{"compound": "SiMe3F adsorbed on Ru(0001), with a quarter layer of O in hcp hollows (2×2)", "system": "undissociated, 0.99 molecules/nm²", "method": "r2SCAN+rVV10", "shortest F-Ru bond length between adsorbate and surface [Å]": 2.27, "largest adsorption-induced change in Si-F bond length [Å]": 0.042}
{"compound": "free pair of neutral molybdenum and tantalum atoms", "system": "lowest-energy electronic solution found, vs. two non-interacting atoms", "method": "scalar-relativistic LDA", "remark": "not checked against measurements; lacks spin-orbit coupling, which matters here", "energy relative to the separated atoms at R = 1.8 Å [eV]": -4.692, "energy relative to the separated atoms at R = 2 Å [eV]": -6.200}
{"compound": "C", "space_group": "#227", "system": "recoiling C atom, PKA coordinated by 4 C, 184-atom supercell, 0 K, recoil direction [-1 -0.32 -0.49], 54° from the direction to a bonded neighbor, impact parameter 0.4 Å with the C atom 2.9 Å ahead", "method": "r2SCAN molecular dynamics", "maximum PKA displacement at a recoil energy of 39.1 eV [Å]": 3.16, "maximum PKA displacement at a recoil energy of 42.8 eV [Å]": 3.36}
{"compound": "a-InGaZnO (In:Ga:Zn = 5:1:3)", "system": "Zn atom (bonded to 4 O; 3.83 Å from the defect) at an O vacancy holding one H (charge -1; as H on metal; the missing O was bonded to 1 Ga and 2 Zn; nearest metals In at 1.6 Å, In at 1.8 Å, Zn at 1.9 Å, Zn at 3.5 Å and In at 3.6 Å)", "method": "HSE06 on r2SCAN geometries", "remark": "such values missed their lab check; a learned potential made the glass; it may ionize in a larger cell; metals trap two of the electrons, and in HSE06 such forms are almost never as stable as charge +1; the sign means little, as η is near 1", "⁶⁷Zn NMR quadrupolar coupling parameter C_Q [MHz]": 18.2}
{"compound": "Si4O5N2 in non-crystalline form", "system": "reaction Si-N + H2O → Si-OH + H-N of one molecule with one Si-N bond, at one 1.84 Å bond picked for a low transition state and for a low product, with the attacked Si bonded to 3 O and 1 N, and the leaving N to 3 Si at angles of 110° and 142° to the bond", "method": "transition-state theory on r2SCAN+rVV10", "remark": "not checked against measurements; a learned potential made the glass; may be several orders of magnitude too high; rough, as the saddle's unstable mode wasn't resolved; no tunnelling or back reaction", "log₁₀ of the elementary-step rate constant in s⁻¹ once the molecule has reached the bond, at 25 °C": 8.8, "base-10 logarithm of the per-bond reaction rate in s⁻¹ under equilibrium with the gas phase (p = 1 bar, T = 25 °C)": 3.0}
{"compound": "gas-phase reaction Hf(NMe2)4(OMe2) → Hf(NMe2)4 + Me2O", "method": "ωB97M-V//PBE0-D3(BJ)", "remark": "not checked against measurements", "bond-breaking enthalpy at 298 K [kJ/mol]": 46.6, "Gibbs energy change on reaction at 298 K and 1 bar [kJ/mol]": -8, "Gibbs energy change on reaction at 500 K and 1 bar [kJ/mol]": -45, "Gibbs energy change on reaction at 700 K and 1 bar [kJ/mol]": -81}
{"compound": "free pair of neutral tellurium and osmium atoms", "system": "lowest electronic state found, interaction energy divided by the bare nuclear Coulomb repulsion", "method": "scalar-relativistic r2SCAN", "remark": "not checked against measurements", "screening function at an interatomic distance of 0.9 Å": 0.00778, "screening function at an interatomic distance of 1 Å": 0.00549, "screening function at an interatomic distance of 1.1 Å": 0.00388}
{"compound": "non-crystalline HfO2 carrying 6.7 OH per nm² of surface", "system": "C atom (bonded to 2 H and 2 C; level with the adsorbate-free surface's top heavy atom) of intact adsorbed BuSH, 0.84 nm⁻² coverage", "method": "HSE06 ΔSCF on r2SCAN+rVV10 geometries", "remark": "its lab check passed, but had no case like this; one small patch, and a learned potential made the glass", "binding energy Eb of the carbon 1s level with respect to the vacuum level of the surface without adsorbates (calibrated to one measured line) [eV]": 289.40}
{"compound": "one additional N atom incorporated in an amorphous MoN matrix", "system": "averaged over cells, 50% occupancy of the most stable site in equilibrium with ideal N2 gas", "method": "PBEsol on rescaled r2SCAN geometries", "remark": "not checked against measurements; a most stable site has a host atom moved to another place, and a lower one may have been missed; a learned potential made the glass", "log10 of the gas pressure in bar at 25 °C": -21.6, "log10 of the gas pressure in bar at 100 °C": -15.4, "log10 of the gas pressure in bar at 400 °C": -4.6}
{"compound": "single Fe atom on S-deficient freestanding monolayer 1T-SnS2, one S atom removed from the top surface", "method": "HSE06+rVV10 on r2SCAN+rVV10 geometries", "remark": "the same calculation in r2SCAN+rVV10 missed its lab check", "binding energy at the global-minimum site with respect to the free atom, positive if bound [eV]": 3.73, "transition-state energy relative to the isolated atom, for passage through the sheet [eV]": -1.16, "most favorable site energy, adatom on the perfect sheet as reference [eV]": -0.74, "energy difference between the penetration transition state and an adatom on the pristine sheet, positive if the transition state is higher [eV]": 1.82}
{"compound": "low-density non-crystalline InGaZnO4 (mass density 5.24 g/cm³)", "system": "Ga atom (neighbours O at 1.80, 1.86 and 1.88 Å; H at 1.64 Å; nearest metal Zn at 2.98 Å; 1.64 Å from the defect) at an O vacancy holding two H (charge +2; as one H on metal and a hydroxyl; the missing O was bonded to 2 Ga and 1 Zn; nearest metals Ga at 1.7 Å, Ga at 1.9 Å, In at 4.0 Å, Ga at 4.0 Å and Zn at 4.2 Å)", "method": "r2SCAN", "remark": "such values missed their lab check; a learned potential made the glass; the sign means little, as η is near 1", "⁷¹Ga quadrupole coupling constant (C_Q) [MHz]": 13.5, "ηQ": 0.91}
{"compound": "N_O defect in a-In-Ga-Zn-O with a cation ratio of In:Ga:Zn = 1:1:2", "system": "O site, first shell in the undefected cell: 2 Zn at 1.97, 2.07 Å + 2 In at 2.13, 2.29 Å", "method": "HSE06", "remark": "a learned potential made the glass; not checked against measurements, and a related check on crystals missed; one site in one model", "(−1/+1) charge transition level above the VBM [eV]": 1.36}
{"compound": "gas-phase dissociative ionization e⁻ + Sc(SiMe3)Cl2 → ScCl2 + SiMe3⁺ + 2 e⁻", "method": "B2GP-PLYP-D3(BJ)//ωB97X-D3(BJ)", "remark": "not checked against measurements", "0 K thermochemical limit for the reaction [eV]": 8.60}
{"compound": "gas-phase dissociative electron attachment e⁻ + ZrCp(OH) → ZrCp + OH⁻", "method": "B2GP-PLYP-D3(BJ)//ωB97X-D3(BJ)", "remark": "not checked against measurements; a ground state's spin is unsure", "0 K thermochemical limit for the reaction [eV]": 4.08}
{"compound": "CW", "space_group": "#187", "system": "free-standing 1.26 nm thick (10-10) film, 10-atomic-layer slab, asymmetrically terminated, topmost layer C", "method": "RPBE on rescaled r2SCAN geometries", "remark": "functionals differ widely on its moments", "density of states at the Fermi level [states/(eV atom)]": 0.370}
{"compound": "AlRh", "space_group": "#221", "system": "randomly placed Ru atoms on Rh sites, defect-to-lattice-site ratio 6.1:100, corresponding to 12% of the rhodium positions", "method": "PBEsol", "mass per unit volume [g/cm³]": 8.20, "relative volume difference from the pristine crystal with the same number of sites (uncertain by 0.5 percentage points or more) [%]": 0.1}
{"compound": "Cl–Si(100)(2×1) with one Si–Cl bond per dimer atom", "system": "O atom (in C2HF3O2; bonded to H and C) of reacted CF3COOH (inserted into a surface Si-Si bond), 0.85 nm⁻² coverage", "method": "r2SCAN+rVV10", "remark": "other products may be lower", "length of the O–H bond [Å]": 0.97, "length of the O–C bond [Å]": 1.39, "height h above the top non-H atom of the adsorbate-free slab [Å]": -0.4}
{"compound": "reaction C2H4* → 2 CH2* on Si-terminated C49-TiSi2(021) (axes a < c < b)", "method": "rev-vdW-DF2", "remark": "not checked against measurements", "energy change of the surface reaction, each species adsorbed on its own [eV]": 0.01}
{"compound": "Ru_Ni substitutional defect 3.8 Å beneath the Ni-terminated (100) surface of δ-Ni2Si", "system": "crystal axes b, a, c in order of increasing length", "method": "rev-vdW-DF2", "Δz of Ru from the topmost clean-surface atoms (positive outward) [Å]": -3.62, "distance of Ru from the ideal lattice position [Å]": 0.16, "closest ruthenium–silicon contact distance [Å]": 2.33, "closest ruthenium–nickel contact distance [Å]": 2.64, "q_Bader(Ru) [e]": -0.84, "Δr_max (host atoms) [Å]": 0.21}
{"compound": "P21/c ZrO2 with 12.5% of the cations replaced by Cr, charge-balanced by O vacancies at 3.12% site concentration", "system": "cell and ions relaxed to zero stress, single Zr28Cr4O62 SQS cell", "method": "HSE06", "remark": "not checked against measurements", "smallest pseudocubic lattice constant [Å]": 5.103, "intermediate pseudocubic lattice parameter [Å]": 5.181, "pseudocubic long-axis length [Å]": 5.266}
{"compound": "gaseous Mo(C5H5)(allyl)(CO)2", "system": "from the crystal with space group P21/c, 8 formula units per primitive cell, hypothetical packing copied from the Cr analogue, an ordered model of a disordered crystal", "method": "rev-vdW-DF2", "permanent electric dipole moment (μ) [D]": 4.75, "mean Mo-C bond length [Å]": 2.263}
{"compound": "otherwise H-covered Si(110)", "system": "reaction SiH2Cl2(g) → SiH2Cl* + Cl* (dissociative adsorption; SiH2Cl goes to the Ge atom and Cl to the Si atom) at two bonded surface atoms (bare Si and bare Ge), 1.25 nm² cell", "method": "r2SCAN+rVV10", "remark": "not checked against measurements", "reactant adsorption energy (negative if bound) [eV]": -0.37, "reaction energy with the separated reactants as the zero of energy, to the product [eV]": -2.06}
{"compound": "one Ag-for-Al substitution 5.4 Å deep in Al3Ti(110) with Al termination", "method": "rev-vdW-DF2", "Δz of Ag from the topmost clean-surface atoms (positive outward) [Å]": -5.36, "distance of Ag from the ideal lattice position [Å]": 0.00, "closest silver–aluminum contact distance [Å]": 2.70, "closest silver–titanium contact distance [Å]": 2.90, "q_Bader(Ag) [e]": -1.44, "Δr_max (host atoms) [Å]": 0.05}
{"compound": "gas-phase reaction MoOF4 + Si(CH3)(OSiH3)3 → MoO(CH3)F3 + SiF(OSiH3)3", "system": "second reactant: a molecular model of a methyl; surface modeled: a low-k organosilicate", "method": "transition-state theory with Eckart tunneling on r2SCAN-D4//ωB97X-D3(BJ) (ωB97X-V for some structures)", "remark": "not checked against measurements; another of the model's groups binds in the highest saddle, which may lie too low", "decadic logarithm of the reaction rate constant in cm³ per molecule per second at 100 °C in the high-pressure limit": -37.2, "decadic logarithm of the reaction rate constant in cm³ per molecule per second at 200 °C in the high-pressure limit": -32.7, "decadic logarithm of the reaction rate constant in cm³ per molecule per second at 300 °C in the high-pressure limit": -29.7, "decadic logarithm of the reaction rate constant in cm³ per molecule per second at 400 °C in the high-pressure limit": -27.6}
{"compound": "wurtzite AlN alloyed with Gd at 16.7% of the cation sites", "system": "(0001) film, +1% biaxial strain, one Al40Gd8N48 SQS", "method": "LDA", "remark": "the same calculation in r2SCAN+rVV10 missed its lab check", "electronic dielectric constant in the basal plane": 5.22, "ion-clamped dielectric constant parallel to c": 5.35}
{"compound": "Al3Cu2", "space_group": "#164", "system": "Al(i)", "method": "r2SCAN + transition-state theory with r2SCAN vibrations", "remark": "this method missed its lab check on diffusion in compounds", "base-10 logarithm of the c-axis defect diffusivity in cm²/s at 300 °C": -8.0}
{"compound": "cubic boron arsenide", "space_group": "F-43m", "system": "copper replacing boron, defect charge of -2", "method": "PBEsol", "Cu self-force constant (same in all directions) [eV/Å²]": 14.3}
{"compound": "reaction AlCpCl* → AlCl* + (Cp)* on Al/Ir-terminated IrAl(110)", "method": "r2SCAN+rVV10//rev-vdW-DF2", "remark": "the same calculation in rev-vdW-DF2 missed its lab check", "transition-state energy relative to the adsorbed reactant [eV]": 0.56}
{"compound": "the gas-phase dissociative electron attachment e⁻ + ReO2Cl2 → ReO2Cl⁻ + Cl", "method": "B2GP-PLYP-D3(BJ)//ωB97X-D3(BJ)", "remark": "not checked against measurements", "0 K thermochemical limit for the reaction [eV]": 0.93}
{"compound": "MnP-type NiSi(010) under a thin melt-quenched Si3N4 layer", "system": "layer of 49 atoms per nm², mean of 2 samples, 114 Å² surface cell", "method": "LAK + Boltzmann transport", "remark": "the same calculation in r2SCAN missed its lab check on pure metals; a learned potential made the layer", "drift-momentum loss fraction 1 − p on electron scattering (specular = 0)": 0.887, "direction-averaged (ρ − ρ_bulk)·d per surface of a thick film [μΩ cm nm]": 19.29, "resistivity size-effect coefficient per surface, Δρ × t, thick-film limit, transport along [100] [μΩ cm nm]": 14.88, "resistivity size-effect coefficient per surface, Δρ × t, thick-film limit, transport along [001] [μΩ cm nm]": 23.71}
{"compound": "(001) silicon with HfO2 over an interlayer of SiO2", "system": "Si atom (bonded to 1 H at 1.49 Å and 3 Si at 2.37 to 2.43 Å; 0.5 Å into the Si from the Si/SiO2 interface at the channel's upper face) in a stack", "method": "r2SCAN ΔSCF on HSE06 geometries", "remark": "atoms' shifts narrowly missed their lab check; one small model of the interface; the frozen core made Si's shifts 12% too large in test molecules", "Si 2p XPS peak shift towards higher binding energy from the average position inside the elemental silicon [eV]": 0.26}
{"compound": "gas-phase reaction e + SiCl(NH3) → Si(NH3) + Cl⁺ + 2e", "method": "PBE0-D3(BJ)//ωB97X-D3(BJ)", "remark": "not checked against measurements", "0 K thermochemical limit for the reaction [eV]": 17.27}